HSE06 hybrid DFT predicts that N on O's site next to interstitial H in monoclinic ZrO2 (P21/c) (charge -1, spin 1/2, on the O site with 3 Zr at a mean 2.09 Å, about C1 symmetry, nucleus: Zr with 6 O at 2.13 to 2.28 Å, 1 N at 2.17 Å and 1 H at 2.41 Å, with the most spin) (remark: hardly checked against measurements for such a metal; this charge is never the stable one; the orbital term is left out, and may be large; the isotropic part lacks core polarization) has an axial hyperfine parameter b of ⁹¹Zr (defined by A∥ = a + 2b) of -9.01 MHz.
PBEsol on HSE06 geometries predicts that Mg on Hf's site in HfZrO4 (Pc) (polar orthorhombic phase, Hf and Zr in alternate (001) planes, charge -1, spin 1/2, about C1 symmetry, nucleus: Zr with 7 O at 2.01 to 2.28 Å, 2.28 Å from the atom with the most spin) (remark: the isotropic part lacks core polarization) has an axial hyperfine parameter b of ⁹¹Zr (defined by A∥ = a + 2b) of 0.31 MHz.
HSE06 hybrid DFT predicts that a Zr$_\text{i}$ center in diamond cubic Si (charge +2, spin 1, about C3v symmetry, nucleus: Zr with 10 Si at 2.52 to 2.85 Å, part of the defect and with the most spin) (remark: hardly checked against measurements for such a metal; the orbital term is left out, and may be large; the isotropic part lacks core polarization) has an axial hyperfine parameter b of ⁹¹Zr (defined by A∥ = a + 2b) of 3.10 MHz.
PBEsol on HSE06 geometries predicts that the V$_\text{Si}$-Zr$_\text{Si}$ complex in α-quartz SiO$_2$ (charge -1, spin 1/2, about C1 symmetry, nucleus: Zr with 6 O at 1.96 to 2.42 Å, part of the defect, 2.42 Å from the atom with the most spin) (remark: the isotropic part lacks core polarization) has an axial hyperfine parameter b of ⁹¹Zr (defined by A∥ = a + 2b) of 0.28 MHz.
DD-PBE0 on HSE06 geometries predicts that a V$_\text{Zr}$ center in zircon (ZrSiO$_4$) (charge -3, spin 1/2, about Cs symmetry, nucleus: Zr with 8 O at 2.13 to 2.28 Å, 4.59 Å from the atom with the most spin) (remark: this charge is never the stable one; the state is in doubt; the isotropic part lacks core polarization) has an axial hyperfine parameter b of ⁹¹Zr (defined by A∥ = a + 2b) of -0.03 MHz.